First-principles data

[LDA] Ta4HfNbC6 in Cmmm (remark: doubtful: it includes the strain energy of another functional's geometry): mixing energy relative to Ta₂NbC₃ and Ta₂HfC₃ in the I4/mmm structure = 1.893 meV/atom